compound & case & functional & remark & molecular adsorption energy (negative if bound) [eV] \\
\hline
H/O/TiN(111) with a full O layer on the next-layer N sites and an H:O ratio of 1:3, H sitting on O & pyridine adsorbed, 0.93 nm² cell & optB88-vdW//r²SCAN+rVV10 & not checked against measurements & -0.91 \\
bare Cu(111) surface & tetrakis(dimethylamido)hafnium adsorbed on a full inhibitor layer of hexafluoroacetylacetone (enol) (bound by Hhfac → C5HO2F6* + ½ H2; 2.7 per nm²), less one molecule per cell,, 1.48 nm² cell & r²SCAN+rVV10 & not checked against measurements; the inhibitors move aside, over an unknown barrier & -1.17 \\
bare W(110) & tetrakis(dimethylamido)hafnium adsorbed on a full inhibitor layer of aniline (bound by aniline → C6H6N* + ½ H2; 2.0 per nm²), less one molecule per cell,, 1.48 nm² cell & r²SCAN+rVV10 & not checked against measurements & -2.50 \\
amorphous SiO$_{2}$ surface bearing 4.1 OH groups per nm² & butanoic acid adsorbed, 1.45 nm² cell & optB88-vdW//r²SCAN+rVV10 & not checked against measurements; one patch of a glass that a learned potential made; the slab has a lower form & -1.48 \\
amorphous Al$_{2}$O$_{3}$ surface bearing 7.2 OH groups per nm² & Mo(CO)6 adsorbed on a full inhibitor layer of butanoic acid (bound by nPrCOOH + OH* → C4H7O2* + H2O; 4.5 per nm²), 1.11 nm² cell & r²SCAN+rVV10 & not checked against measurements; one patch of a glass that a learned potential made; the slab has a lower form & -0.50 \\
amorphous HfO2 with 6.7 OH per nm² & pivalic acid adsorbed, 1.19 nm² cell & rev-vdW-DF2//r²SCAN+rVV10 & not checked against measurements; one patch of a glass that a learned potential made & -1.35 \\
bare Mo(110) & trimethylgallium adsorbed, 1.12 nm² cell & rev-vdW-DF2//r²SCAN+rVV10 & this method missed its lab check on desorption; a lower, reacted state exists & -1.65 \\
a-Si$_{3}$N$_{4}$ with 4.3 NH$_{2}$/nm² and 4.3 NH/nm² & MoO2Cl2 adsorbed on a full inhibitor layer of pinacolborane (bound by HBpin + H* → BC6H12O2* + H2; 1.7 per nm²), less one molecule per cell,, 1.16 nm² cell & HSE06-D3(BJ)//r²SCAN+rVV10 & not checked against measurements; one patch of a glass that a learned potential made; the slab has a lower form & -1.70 \\